ZnWN2 (space group P6_3mc, #186), p-type carriers by HSE06 + spin-orbit coupling → maximum PF/τ at 900 K 14 ×10¹⁰ W/(m K² s)
CdSe (space group P6_3mc, #186), p-type carriers by HSE06 + spin-orbit coupling → maximum PF/τ at 900 K 26 ×10¹⁰ W/(m K² s)
monoclinic Y2MoO6, electrons as charge carriers by HSE06 + spin-orbit coupling (remark: The electrons are so heavy that they may hop rather than move in bands, which the calculation assumes) → maximum PF/τ at 900 K 6.5 ×10¹⁰ W/(m K² s)
BaB12H12 (space group P31c, #159), electrons as charge carriers by r2SCAN + spin-orbit coupling → maximum PF/τ at 300 K 8.0 ×10¹⁰ W/(m K² s), maximum PF/τ at 600 K 15 ×10¹⁰ W/(m K² s), maximum PF/τ at 900 K 19 ×10¹⁰ W/(m K² s)
Ba3Ge2N2 (space group P2_1/m, #11), electrons as charge carriers by HSE06 + spin-orbit coupling → maximum PF/τ at 300 K 0.24 ×10¹⁰ W/(m K² s), maximum PF/τ at 600 K 0.98 ×10¹⁰ W/(m K² s)
Ag2In2GeSe6 (space group Cc), holes by HSE06 + spin-orbit coupling → maximum PF/τ at 600 K 19 ×10¹⁰ W/(m K² s)
LaTa3O9 (space group P2_1/m, #11), p-type carriers by r2SCAN + spin-orbit coupling → maximum PF/τ at 300 K 15 ×10¹⁰ W/(m K² s), maximum PF/τ at 600 K 19 ×10¹⁰ W/(m K² s), maximum PF/τ at 900 K 20 ×10¹⁰ W/(m K² s)
Na3Ca2TaO6 (space group Fddd, #70), p-type carriers by HSE06 + spin-orbit coupling → maximum PF/τ at 900 K 19 ×10¹⁰ W/(m K² s)